Calculated properties

O6SbScSr2 in P2_1/c, monoclinic
functional: HSE
calculated bandgap: 5.71 eV

Te in I422, tetragonal
functional: HSE
calculated bandgap: 1.49 eV
expt.: Te (phase not stated): band gap = 0.32 eV (linear extrapolation to 0 K, conductivity and Hall effect)

KPt2S3 in R-3m, rhombohedral
functional: HSE
calculated bandgap: 2.12 eV

CuNaO2 in C2/m, monoclinic, permittivity: HSE06
functional: an optimally tuned hybrid with spin-orbit coupling and HSE06's permittivity
calculated bandgap: 2.75 eV